| Formula | Symmetry | Method | Result |
|---|---|---|---|
| Cs2AgBSe4 | No. 2 | r2SCAN+rVV10 | formation energy per atom -0.72 eV/atom |
| NaCuBe2O4 | No. 12 | r2SCAN+rVV10 | G-modulus 47 GPa; Young modulus 119 GPa |
| Hg2Co3O7 | No. 8 | two-component LDA | positron bulk lifetime τb 293 ps |
| LaBiTiO6 | P312 | PBE | volume per atom 14.7 Å³ per atom |